Calculated properties

compound	symmetry	theory	result
Mn₅Ir₂PtN	P4/mmm, tetragonal	DFT (r2SCAN)	calculated density 12.35 g/cm3; atomization energy per atom 5.04 eV per atom; DOS at the Fermi level 0.545 per eV per atom
NaBF4	P212121	DD-r2SCANH	calculated VBM–CBM gap 15.41 eV
CaSiN₂	I4̄2d, tetragonal	DFT (PBE)	total magnetic moment per atom 0.00 μ_B/atom
Li₃Cr₃SiO₈	P2/m, monoclinic	r2SCAN+U	calculated density 4.08 g/cm3; signed distance to the hull of all other phases (positive above) 52 meV per atom